Calculated properties

When Al5NPAs3 [#160] (at 6 gigapascals) is calculated with r²SCAN, the calculated band gap is 0.4 eV.
We ran HSE on ErAlSi2 [#164] and found that its calculated band gap is 0.0 eV.
We ran r²SCAN on K2Ga2O2TeS [#25] and found that its calculated band gap is 0.0 eV.
When chalcopyrite-type CuPN2 is calculated with mTASK, the calculated band gap is 2.4 eV.
We ran LDA on V6NO [#148] (lattice fixed to that of Ti6NO) and found that its calculated band gap is 0.0 eV.
We ran PBEsol+D3 on AgO2F [C2221] and found that its calculated band gap is 0.0 eV.
When LuAu3As2 [#12] is calculated with WC, the calculated band gap is 0.0 eV.
When Mn5Pd [#164] (lattice fixed to that of Co5Pd) is calculated with HSE, the calculated band gap is 0.0 eV.
We ran GGA-PBEsol on RuNi2AlC [#123] and found that its calculated band gap is 0.0 eV.
When rock-salt GaAs (lattice fixed to that of GaP) is calculated with r2SCAN+SOC, the calculated band gap is 0.0 eV. Experiment gives GaAs (phase not stated) a band gap of 1.43 eV (low-temperature grown).
When Mg2ZrCrN4 [#10] is calculated with HSE, the calculated band gap is 0.0 eV.
We ran HSE on CaAg2 [#191] and found that its calculated band gap is 0.0 eV.
When TaNb5C3S6 [#8] is calculated with rVV10, the calculated band gap is 0.0 eV.
When YTiTa2O8 [#3] is calculated with HSEsol, the calculated band gap is 2.2 eV.
We ran r²SCAN on CsAlS2 [#15] (lattice fixed to that of CsAlSe2) and found that its calculated band gap is 3.7 eV.
We ran r²SCAN on Li2Pb2Se3 [#12] and found that its calculated band gap is 0.9 eV.
When YScCSe [#186] is calculated with HSE, the calculated band gap is 0.3 eV.
We ran HSE on Co3AgPt2Sb6 [R-3] and found that its calculated band gap is 0.0 eV.
When UV2 [#227] (+3% [001] uniaxial strain) is calculated with r2SCAN+SOC, the calculated band gap is 0.0 eV.
We ran HSE on SnCd2STe2 [#44] and found that its calculated band gap is 0.0 eV.
When TiSe5 [#63] (at 1.5 gigapascals) is calculated with r2SCAN+D3(BJ), the calculated band gap is 0.0 eV.
When CuGeOS [P4/nmm] is calculated with HSE, the calculated band gap is 0.0 eV.
We ran r²SCAN on Al6AsP5 [#8] (uniaxially strained by +2% along [001], zero transverse strain) and found that its calculated band gap is 1.8 eV.
When Mn2CoAl [#216] (ε_biax = +1.5% in the (110) plane, all other strains zero) is calculated with r²SCAN, the calculated band gap is 0.0 eV.
We ran HSE on ZrNbSe2Te2 [#164] (lattice fixed to that of ZrTiSe2Te2) and found that its calculated band gap is 0.0 eV.
We ran PBE0 on Mg2AgAlSe4 [#121] and found that its calculated band gap is 3.5 eV.
We ran HSE03 on BaNiPb2 [#63] (+0.5% [100] uniaxial strain) and found that its calculated band gap is 0.0 eV.
When Li4SnS4 [#121] is calculated with HSE, the calculated band gap is 3.9 eV. As measured, Li4SnS4 (orthorhombic, Pnma) has a band gap of 3.54 eV.
When NaTaI6 [C2/m] (+2% biaxial strain in the (010) plane) is calculated with r2SCANh, the calculated band gap is 1.8 eV.
When Au2MnSiSe4 [#121] is calculated with GGA-PBEsol, the calculated band gap is 0.0 eV.
When brownmillerite-type Sr2In2O5 is calculated with PBE0, the calculated band gap is 3.0 eV.
When Ti2Pt3S3Se7 [#156] (lattice fixed to that of Zr2Pt3S3Se7) is calculated with rev-vdW-DF2, the calculated band gap is 0.0 eV.